Crystal & Symmetry & System & Theory & Remark & Result \\
\hline
NiCo$_3$F$_4$Br$_4$ & #8 & - & PBEsol+DMFT & - & maximum PM-phase persistent d-shell moment 2.915 μ_B; instantaneous d-shell moment (maximum over sites) 2.930 μ_B \\
Ag$_4$PdCa & #216 & -0.5% biaxial strain in the (111) plane & DFT-r2SCAN & - & density of states within about 0.2 eV of the Fermi energy 0.258 states/eV per atom; total energy per atom referenced to zero strain 0.433 meV per atom; ⟨σ$_∥$⟩ (tension positive) -0.736 GPa \\
In$_4$S$_4$TeSe & #12 & - & DFT-HSE06 & without LO-TO splitting & top zone-centre optical mode 315 cm^-1 \\
GaMn$_2$Ti & #225 & -1.2% biaxial strain in the (001) plane & DFT-PBEsol & without LO-TO splitting & top zone-centre optical mode 299 cm^-1 \\
Ni2Co3Pd & P-6m2 & -1.5% biaxial strain in the (11-20) plane & LDA+SOC & - & net magnetic moment μ 1.11 Bohr magnetons per atom \\
ZnCdMg$_2$O$_4$ & #156 & - & DFT-PBEsol & - & Debye temperature from elastic constants 388.0 K \\
BaSrPtGe & R3m & - & DFT-PBEsol & doubtful: two programs disagree under PBEsol & Drude ħω_p (c-axis component) 0.439 eV; product of resistivity and electron mean free path along the c direction 369.7 10⁻¹⁶ Ω m² \\
NbTa$_2$N$_3$ & #38 & - & DFT-r2SCAN & - & mean atomic volume 10.8 Å³/atom \\
half-Heusler TiNiGe & F-43m & - & DFT-PBEsol & - & mean atomic volume 14.6 Å³/atom \\
MgLi$_2$Br$_4$ & #65 & - & DFT-HSE06 & - & maximum first-shell bond length around lithium 2.764 angstrom \\
CrB-type YSi & Cmcm & -1.5% uniaxial strain along [010] & DFT-HSE06 & - & mean atomic volume 21.3 Å³/atom \\
MgCs$_2$H$_4$ & #139 & - & DFT-PBEsol & without LO-TO splitting & top zone-centre optical mode 1028 cm^-1 \\